Ag₂CaSnCl₆ (R3) by MACE-MPA-0 (machine-learned potential) => E_f -1.31 eV/atom